Simulation summary

Crystal, Space group, System, Method, Remark, Result
clean W(110), -, "ordered monolayer of the carboxylic acid C3H6O2 (R-COOH → RCOO* + ½ H2, R = ethyl), 3.54 molecules per nm², 1 per cell", rev-vdW-DF2, not checked against measurements, bare-surface work function Φ_0 5.06 eV
"rearranged form of fluorinated rutile TiO2(110), with terminal F and bridging F, after replacing 0.9 O per nm² by 2 F each", -, "reaction O(surface) + 2 HF(g) → 2 F(surface) + H2O(g), 1.15 nm² cell", rev-vdW-DF2//r²SCAN+rVV10, not checked against measurements; sensitive to the slab's thickness, average reaction energy from zero to this coverage -0.99 eV
gaseous CuCp(CNMe), -, name: (cyclopentadienyl)(methyl isocyanide)copper, ωB97X-D3(BJ), -, ZPVE 3.580 eV
near-interface N DB (backed by 2 Si) in the SiO₂/Si₃N₄ stack, -, 6.0 Å into the amorphous Si3N4 from interface 2, HSE06, one site in one model; this method missed its lab check, "isotropic N-14 hyperfine coupling constant of the atom with the largest spin density, charge state 0 34.7 MHz"
"Ta,N-codoped monoclinic Hf₀.₅Zr₀.₅O₂ (P21/c) with Ta on 6.25% of cation sites and N on 3.12% of anion sites", -, "stress-free, one quasi-random Hf15Zr15Ta2O62N2 cell", HSE06, not checked against measurements, mean optical dielectric constant 4.53
low-density amorphous InGaZnO₄ (5.24 g/cm³), -, "O atom (of a hydroxyl; neighbours In at 2.14 Å (which has 6 O), In at 2.17 Å (5 O); H at 0.967 Å; 0.97 Å from the defect) at interstitial H (charge +1; as a hydroxyl; nearest metals In at 2.6 Å, In at 2.7 Å, Ga at 3.0 Å, Ga at 3.1 Å and Zn at 3.1 Å)", r2SCAN, such values missed their lab check; a learned potential made the glass, ¹⁷O quadrupole coupling C_Q (eQV_zz/h) -7.12 MHz; quadrupole asymmetry parameter η 0.18
H₂O adsorbed on the clean m-HfO₂(1̄11) surface, -, "coverage 0.76 per nm², intact", RPA@PBEsol//r²SCAN+rVV10, "not checked against measurements; at best metastable, as a reacted form is lower in r2SCAN+rVV10", adsorbate binding energy E_b (more negative = stronger binding) -1.23 eV
TiN(111)/o-Hf₀.₅Zr₀.₅O₂/TiN(111) heterostructure with extra O at an areal density of 5.6 nm⁻², -, N atom (bonded to 6 Ti at 2.04 to 2.10 Å; 3.0 Å from the defect's centre; 1.1 Å into the electrode from the electrode's outer plane that the polarization points towards) at O on N's site (1.1 Å into the electrode from the electrode's outer plane that the polarization points towards) in a stack, r²SCAN ΔSCF, atoms' shifts narrowly missed their lab check; one small model of the interface; the oxide has a head-to-head domain wall, "binding energy of the nitrogen 1s core level from the Fermi energy, calibrated using one experimental line 397.81 eV; ΔE_B(N 1s) relative to the electrode-interior average without the defect 0.84 eV"
α-aluminum(III) oxide, -, "substitutional Ni impurity at the Al site, in its lowest form at each charge", r2SCAN, not checked against measurements, (0/1-) level relative to the valence band maximum 1.89 eV; pressure coefficient of ε(0/-1) − E_V 19 meV/GPa; rate of change with pressure of E_C − E_T for the (0/-1) level 31 meV/GPa
cluster of 5 Ta atoms on the bare GaN(101̄0) surface, -, lowest flat-lying form, r²SCAN+rVV10, -, "shortest Ta-Ta distance in the cluster 2.51 Å; distance to the nearest surface N atom 1.92 Å; net Bader charge of the cluster 2.81 e; Σm_Hirshfeld over the cluster atoms (spin only) 1.7 μB; metal–support adhesion energy of the whole cluster, with the free cluster held in its adsorbed shape (positive if bound) 17.06 eV"
[Co(H₂O)₆]³⁺ + C₃H₃N₂⁻ ⇌ [Co(C₃H₃N₂)(H₂O)₅]²⁺ + H₂O in water, -, "ligand, in any protonation state: imidazole", PBE0-D3(BJ)/SMD//B3LYP-D4 with 12 explicit outer waters, "the same calculation in ωB97M-V/SMD missed its lab check; the method's mean absolute error on like measurements is 2.2 log units; a ligand is largely a radical, so the oxidation state is only formal", decadic logarithm of the complexation constant at 25 °C 21.4
the gas-phase reaction SeH(iPr) → SeH + iPr, -, -, PBE0-D3(BJ), -, "DH_298 (bond dissociation enthalpy) 247.8 kJ/mol; entropy of reaction, ΔS_rxn (T = 298 K, P = 1 bar) 159 J/(mol K)"
gas-phase reaction GeH2(NHMe2) → GeH2 + HNMe2, -, -, CCSD(T)//PBE0-D3(BJ), not checked against measurements, DH_298 (bond dissociation enthalpy) 120.1 kJ/mol
amorphous InGaZnO_x (In/Ga/Zn molar ratio 2/2/1), -, "O atom (of a hydroxyl; neighbours In at 2.17 Å (which has 6 O), In at 2.24 Å (6 O), In at 2.28 Å (6 O); H at 0.988 Å; 0.99 Å from the defect) at interstitial H (charge +1; as a hydroxyl; nearest metals In at 2.3 Å, Ga at 2.6 Å, In at 2.6 Å, In at 2.7 Å and Ga at 2.9 Å)", HSE06 ΔSCF on r²SCAN geometries, "a learned potential made the glass; without the cell's charged background, about 0.2 eV higher per unit of positive charge", O 1s XPS binding energy shift vs. the mean over O atoms in the defect-free film 1.22 eV
one hafnium atom on an unsupported 1H-phase NbS₂ monolayer with one sulfur vacancy on the upper side, -, -, RPBE on rev-vdW-DF2 geometries, the same calculation in r2SCAN+rVV10 missed its lab check, "transition-state energy relative to the isolated atom, for passage through the sheet -4.31 eV; energy relative to an adatom on the pristine sheet at the transition state for passing through 2.57 eV"
gas-phase reaction FeCpH(CO)2 → FeCpH(CO) + CO, -, -, PBE0-D3(BJ), -, Fe-C bond length to the leaving ligand in the reactant 1.738 Å; total Mayer-Wiberg bond order to the leaving ligand 0.98; relaxed force constant (1/compliance constant) of the scissile bond 353 N/m; net Bader charge on the leaving group in the reactant -0.18 e; electronic bond dissociation energy without fragment relaxation 211 kJ/mol
the gas-phase reaction RhCp(CO)(thf) → RhCp(CO) + THF, -, thf: tetrahydrofuran, CCSD(T)//PBE0-D3(BJ), not checked against measurements; a ground state's spin is unsure, DH_298 (bond dissociation enthalpy) 104.0 kJ/mol
Y-doped monoclinic Hf₀.₅Zr₀.₅O₂ (P21/c) with Y on 6.25% of cation sites and charge-compensating vacancies on 1.56% of O sites, -, "clamped to the polar phase's (111) plane at 0% biaxial strain, in its own lowest orientation, one quasi-random Hf15Zr15Y2O63 cell", r²SCAN+rVV10, the monoclinic phase is strongly distorted, effective coordination number (ECN) of O 3.2; average bond distance of O to its bonded neighbors 2.133 Å
polar o-HfO₂ with 3.12% of the cations replaced by Sr and 1.56% of the O sites left vacant as compensation, -, "clamped to the polar phase's (111) plane at 0% biaxial strain, in its own lowest orientation, one quasi-random Hf31SrO63 cell", r²SCAN+rVV10, not checked against measurements, relative energy (polar Pca2_1 film = 0) 0.0 meV per formula unit
tungsten silicide, No. 139, "Na diffusion by exchange with a vacancy, on Si's site, paired with a vacancy of Si", r2SCAN, -, Bader charge of Na in the lowest-energy configuration 0.74 e; local magnetic moment on Na in the most stable configuration 0.0 μB; relaxation volume in the lowest-energy state 4.5 Å^3; shortest Na–Si interatomic distance in the most stable configuration 2.58 Å; shortest Na–W interatomic distance in the most stable configuration 2.62 Å
neutral C atom interacting with a neutral N atom in vacuum, -, lowest electronic state found, scalar-relativistic r²SCAN, -, highest occupied molecular orbital (HOMO) energy at r = 0.25 Å -2.93 eV; highest occupied molecular orbital (HOMO) energy at r = 0.3 Å -2.72 eV; highest occupied molecular orbital (HOMO) energy at r = 0.35 Å -2.59 eV; highest occupied molecular orbital (HOMO) energy at r = 0.4 Å -2.47 eV; highest occupied molecular orbital (HOMO) energy at r = 0.45 Å -2.19 eV; highest occupied molecular orbital (HOMO) energy at r = 0.5 Å -5.16 eV
clean RuAl(110), -, "N atom (bonded to H and 2 C, and to Ru of the surface) of intact adsorbed HNMe2, coverage 1.00 per nm²", RPBE ΔSCF on r²SCAN+rVV10 geometries, not checked against measurements, "core-level N 1s binding-energy shift (relative to N bonded to H and 2 C in gaseous HNMe2, after adding the adsorbate-free surface's work function) -0.17 eV"
scandium-doped wurtzite GaN (50% of cation sites), -, "(0001) film at 0% biaxial strain, one quasi-random Ga24Sc24N48 cell, lowest unconstrained path found for polarization reversal in 48 formula units", r²SCAN+rVV10, -, saddle-point volume per cation site 25.11 Å^3; c/a ratio in the transition-state geometry 1.498; theoretical band gap (at the transition state) 2.7 eV
one Ni atom on suspended single-layer 1H-MoTe₂ containing one Mo vacancy, -, "where it lands, in a periodic sheet of 62 atoms", r²SCAN+rVV10, the spin state depends on the k-mesh, "HOMO level, with the atom-side vacuum level as zero -4.81 eV; energy of the lowest unoccupied state referenced to the atom-side vacuum level -4.45 eV"